Simulation summary

formula; theory; remark; electronic density of states near the Fermi level (within about 0.2 eV) [states/eV per atom]
ZrAl3-type InPd₃; r²SCAN+SOC; doubtful; 0.269